Simulation summary

Q: What does vdW-DF2 give for neutral interstitial P in ordered LaP0.5As0.5 (P4/mmm) (32-atom cell, from the pure elements) (remark: doubtful: it includes the strain energy of another functional's geometry)?
A: The formation energy is 2.7 eV.

Q: What does r2SCAN give for a neutral Ti-on-Hf antisite (4-fold site) in Hf2Ti6C5 (Cm) (26-atom cell, from the pure elements)?
A: The formation energy is -0.1 eV.

Task: estimate the r2SCAN result for a neutral N interstitial in Sr5Pd2Ag (Fmmm) (32-atom cell, from the pure elements).
Answer: formation energy -0.9 eV

Q: What does r2SCAN+SOC give for a neutral P vacancy defect in a sheet of AsP (32-atom cell, P-rich) (remark: doubtful: it includes the strain energy of another functional's geometry)?
A: The formation energy is 2.0 eV.

Q: What does PBEsol give for a neutral U-on-Fe antisite (site 2 of 2) in UFe8Al4 (C2/m) (26-atom cell, from the pure elements) (remark: doubtful)?
A: The formation energy is -1.4 eV.

Q: What does PBEsol give for a neutral As vacancy (site 2 of 2) in Y4As3Te (P63/mmc) (48-atom cell, from the pure elements)?
A: The formation energy is 3.9 eV.

Q: What does MACE-MPA-0 (machine-learned potential) give for a neutral Cd-on-Te antisite (site 4 of 4) in ordered Cd0.25Zn0.75Te (R3m) (32-atom cell, from the pure elements)?
A: The formation energy is 2.5 eV.

Task: estimate the PBEsol result for a neutral Al vacancy defect in Ta3AlB8 (P6/mmm) (48-atom cell, from the pure elements) (remark: doubtful).
Answer: formation energy 0.0 eV